{"compound": "Ti₅Si₃", "space_group": "P6₃/mcm, hexagonal", "system": "bound B–vacancy pair, with the vacancy on the Si site,, B in 9-fold Ti coordination", "method": "r²SCAN", "remark": "not checked against measurements", "vacancy trapping energy of interstitial boron neglecting zero-point energy (positive when trapping is favorable) [eV]": 1.78, "Eb of interstitial B to the vacancy (with ZPE, Eb > 0 for attraction) [eV]": 1.81}
{"compound": "Ti₂AlN", "space_group": "P6₃/mmc, hexagonal", "system": "bound B–vacancy pair, with the vacancy on the Ti site,, B coordinated by 4 Al and 5 Ti, one Al atom displaced from its own site onto the Ti sublattice", "method": "RPBE on rescaled r²SCAN geometries", "remark": "not checked against measurements", "vacancy trapping energy of interstitial boron neglecting zero-point energy (positive when trapping is favorable) [eV]": 0.20, "trapping energy of interstitial boron at the vacancy (positive if trapping is favourable, including r2SCAN zero-point energy) [eV]": 0.24}